formula  space group  method  remark  calculated band gap [eV]
RbPrSiSe4  #4  hybrid DFT (HSE06)  4f levels left out  2.97